First-principles data

orthorhombic HfO<sub>2</sub> (space group Pca2<sub>1</sub>, no. 29), Al substituting for Hf next to Ta substituting for Hf, charge -1, spin 1/2, about C1 symmetry, nucleus: Hf with 7 O at 2.02 to 2.28 Å, 3.42 Å from the atom with the most spin / r2SCAN on HSE06 geometries (remark: the electron may be partly the host's own) / site spin magnetisation (Voronoi-cell integration): 0.009 electrons
reaction Rh(CH2CHCH2)(CO)2* → Rh(CO)2* + CH2CHCH2* on Si-terminated MnP-type RhSi(011) (axes b < a < c) precovered with 3.8 N(CH3)2 per nm², periodic surface cell of 1.58 square nanometres / RPBE//rev-vdW-DF2 (remark: the saddle is mainly another motion than the bond's breaking) / apparent activation energy relative to the gas-phase reactant: 1.30 eV / change in transition-state energy from the clean surface, with both energies relative to the gas: 2.49 eV
gaseous BCl2(iPr-amd), name: dichloro(N,N'-diisopropylacetamidinato)borane / G0W0@ωB97X-D3(BJ)//ωB97X-D3(BJ) / negative of the energy of occupied level 7 relative to vacuum, counted from the highest, degenerate levels grouped: 12.4 eV / negative of the energy of occupied level 8 relative to vacuum, counted from the highest, degenerate levels grouped: 12.7 eV / negative of the energy of occupied level 9 relative to vacuum, counted from the highest, degenerate levels grouped: 13.0 eV / negative of the energy of occupied level 10 relative to vacuum, counted from the highest, degenerate levels grouped: 13.2 eV / negative of the energy of occupied level 11 relative to vacuum, counted from the highest, degenerate levels grouped: 13.8 eV / negative of the energy of occupied level 12 relative to vacuum, counted from the highest, degenerate levels grouped: 14.0 eV
H-terminated Ge(111) with one H per top-layer Ge atom, etch step (*Ge)GeF3 + H(g) → *Ge• + GeHF3(g) (H• breaking the last Ge-Ge back bond), in-plane supercell area: 1.25 nm2 / r2SCAN+rVV10 / ΔZPE of reaction (separated reactants → separated products): 0.20 eV
H<sub>3</sub>PO<sub>4</sub>-induced splitting of the Si–N bond in a water-solvated silicon nitride cluster (SiF<sub>3</sub>-NHSiH<sub>3</sub>), microsolvated by 4 extra waters, 1 mol/L etchant, associative route, not the most favorable path found / r2SCAN-D4/SMD//B3LYP-D4 (remark: this method missed its lab check; rough, as a constrained structure stands in for a saddle; ωB97M-V's Si-N barriers are far below those from measured etch rates) / largest free energy barrier at 25 °C measured from the reactants or any preceding minimum: 50.1 kJ mol⁻¹
AbbA–BaaB-stacked antiparallel homobilayer of GaSe-type GaTe, registry given bottom first, anions in caps / rev-vdW-DF2 (remark: not checked against measurements) / interlayer C-mode frequency (rigid-layer approximation): 11.7 cm-1 / layer-breathing mode (LBM) frequency for rigid layers: 21.7 cm-1
GaAs (space group F-43m, no. 216), ordered alloy with Si on 1 of 8 As sites, cell formula Ga<sub>8</sub>As<sub>7</sub>Si, SG F-43m, charge 0, shear plane (111), shear direction [11-2], other σ<sub>ij</sub> = 0 / PBEsol / τ<sub>true</sub>(γ = 1.4%): 0.36 GPa / τ<sub>true</sub>(γ = 3.5%): 0.90 GPa / τ<sub>true</sub>(γ = 7%): 1.75 GPa / τ<sub>true</sub>(γ = 10.5%): 2.58 GPa / τ<sub>true</sub>(γ = 14%): 3.29 GPa / τ<sub>true</sub>(γ = 17.5%): 3.89 GPa
reaction Mo(CH2CHCH2)Cp(CO)2* + H* → MoCp(CO)2* + CH3CHCH2* on Mo(110) precovered with 4.6 H per nm², periodic surface cell of 1.75 square nanometres / harmonic transition-state theory on RPBE//rev-vdW-DF2 (remark: a bond is so stretched that an adsorbate may be little more than its pieces; an adsorbed state may be short-lived; a lower path, on which other bonds change too, may exist; the barrier may be too low, as DFT didn't follow the whole path; DFT didn't follow the whole path; may be too fast, as any rise to the separated fragments isn't counted) / log10 of the site-normalized forward rate constant in s⁻¹ at unit coverages, 200 °C: 1.7 / log10 of the site-normalized forward rate constant in s⁻¹ at unit coverages, 300 °C: 3.7 / log10 of the site-normalized forward rate constant in s⁻¹ at unit coverages, 400 °C: 5.1
the reaction ZrI4* + AlCl3* → AlCl3I* + ZrI3* on Al-terminated D023-ZrAl3(110) / harmonic transition-state theory on optB88-vdW//rev-vdW-DF2 (remark: the same calculation in rev-vdW-DF2 missed its lab check on barriers) / log10 of the site-normalized forward rate constant in s⁻¹ at unit coverages, 200 °C: -8.0 / log10 of the site-normalized forward rate constant in s⁻¹ at unit coverages, 300 °C: -4.5 / log10 of the site-normalized forward rate constant in s⁻¹ at unit coverages, 400 °C: -2.0 / common logarithm of the rate constant of the back reaction in s⁻¹ per site, at 300 °C and unit coverages: 4.5
HfZrO4 (space group Pc), Si on Hf's site, net spin 0 μB at charge 0 and 1 μB at charge -1, in a metastable form at charge 0 / HISS (remark: one vibration describes it poorly; from an extrapolated curve; such values missed their lab check) / mean number of phonons emitted (Huang–Rhys factor) on relaxing in charge state -1 from the charge 0 geometry: 63
In on Hf's site near the interface of amorphous HfO2 on amorphous In3GaZn2O8, 1.2 Å into the amorphous HfO2 from interface 2, at a site bonded to 6 O / r²SCAN (remark: one site in one model; involves a charge at which the stack's own anions bond to each other; the same calculation in HSE06 missed its lab check) / +1/-1 trap level above the valence band edge of amorphous In<sub>3</sub>GaZn<sub>2</sub>O<sub>8</sub>: 0.33 eV
O diffusion into the Pd(111) surface, 6 O adatoms per cell (10.1 per nm²), the least tightly bound one going from its lowest-energy adsorbed state to its lowest-energy absorbed state up to 2.15 Å deep, the rest staying on the surface / RPBE on rescaled rev-vdW-DF2 geometries (remark: not checked against measurements; the highest saddle may be that of a move along the surface; the saddle leads to a state with another adatom moved) / overall activation energy (no ZPE): 0.55 eV
SiH<sub>2</sub>Cl* on Co/Si-terminated CoSi(100) bearing 0.6 pre-adsorbed 1,4-diisopropyl-1,4-diazabutadiene (iPr-dad) molecules per nm², 1.56 nm² cell, iPr-dad: 1,4-diisopropyl-1,4-diazabutadiene / r2SCAN+rVV10//rev-vdW-DF2 (remark: the same calculation in rev-vdW-DF2 missed its lab check on clean surfaces; the slab's lower magnetic state isn't used) / ΔE<sub>form</sub> with SiH<sub>4</sub>, HCl and H<sub>2</sub> gases as the energy reference: -2.73 eV
Ni(CH<sub>2</sub>CHCH<sub>2</sub>)* scission to Ni(CH<sub>2</sub>CCH<sub>2</sub>)* + H* over Ni-terminated δ-phase Ni<sub>2</sub>Si (100) (lattice axes b < a < c) carrying 8.6 preadsorbed SiCl per nm², periodic surface cell of 1.05 square nanometres / RPBE//rev-vdW-DF2 (remark: an adsorbed state may be short-lived; the layer has a lower arrangement that the search missed; counts from the reactant's rearranged layer; the top may be too high, as its layer is in a higher form than the reactant's; a lower path may have been missed; no saddle, and the path may rise further) / highest energy on the proposed pathway, referenced to products adsorbed on separate slabs: 2.75 eV
MgO (space group Fm-3m), Sc on Mg's site next to Ti on Mg's site, charge +1, spin 1, about C2v symmetry, nucleus: O with 5 Mg at 2.10 to 2.13 Å and 1 Ti at 2.13 Å, 2.13 Å from the atom with the most spin, mean of 2 alike / HSE06 / principal component of A(¹⁷O) with the smallest absolute value: 1.91 MHz / ¹⁷O principal hyperfine coupling constant (middle by magnitude): 2.72 MHz / principal component of A(¹⁷O) with the largest absolute value: -3.33 MHz / core spin-polarisation contribution to A<sub>iso</sub>(¹⁷O): 0.63 MHz
reaction Ir(cod)(Cp)* → Ir(Cp)* + cod* on Ir(211) precovered with 5.5 H per nm², 1.82 nm² cell, cod: 1,5-cyclooctadiene / harmonic transition-state theory on r2SCAN+rVV10//rev-vdW-DF2 (remark: the same calculation in rev-vdW-DF2 missed its lab check on clean surfaces' barriers; an adsorbate's ring lies on the surface, and has nearly left its metal; the barrier may be far too high, as the path may not begin at the reactant's lowest pose; DFT didn't follow the whole path; may be too fast, as any rise to the separated fragments isn't counted) / log10 of the rate constant of the forward reaction in s⁻¹ at 200 °C: -6.6 / log10 of the rate constant of the forward reaction in s⁻¹ at 300 °C: -2.6 / log10 of the rate constant of the forward reaction in s⁻¹ at 400 °C: 0.2